Task: estimate the PBEsol + Landauer transport result for the L12 Al₃Sc Σ5 (310)[001] symmetric tilt boundary with Mg replacing Sc (1.89 solute atoms/nm²) (remark: the same calculation in r2SCAN missed its lab check on pure metals' clean boundaries; may not be converged).
Answer: solute-induced increase in specific grain boundary resistance -0.090 fΩ m², specific resistance 1.67 fΩ m², mean electron reflection probability 49.3 % and ballistic Landauer conductance per unit area 0.2947 ×10¹⁵ S/m²